{"compound": "CaCu4ZnGa2", "space_group": "R-3m, #166", "method": "r2SCAN meta-GGA", "CIELAB lightness L*": 89, "a*": -1, "colour coordinate b*": 22, "chroma C*": 22}
{"compound": "TlVO(SO4)2", "space_group": "P2_12_12_1, #19", "method": "r2SCAN meta-GGA", "occupation n_3p per S atom": 1.2, "occupied S 3p band centre relative to the VBM [eV]": -6.14, "occupation n_2p per O atom": 4.8, "occupied O 2p band centre relative to the VBM [eV]": -2.95}
{"compound": "CaRh6Ge3Si", "space_group": "P-6m2, #187", "method": "r2SCAN meta-GGA", "main component Vzz of the EFG tensor at Ca [×10²¹ V/m²]": -1.18, "asymmetry parameter η of the Ca EFG tensor": 0.00, "magnitude of the Ca quadrupole coupling constant [MHz]": 1.16, "highest nuclear quadrupole resonance frequency of calcium [MHz]": 0.249, "main component Vzz of the EFG tensor at Ge [×10²¹ V/m²]": 8.29, "asymmetry parameter η of the Ge EFG tensor": 0.42}
{"compound": "dimagnesium plumbide", "space_group": "Pnma, #62", "method": "r2SCAN meta-GGA", "CIELAB lightness L*": 85, "a*": -1, "colour coordinate b*": -2, "chroma C*": 2}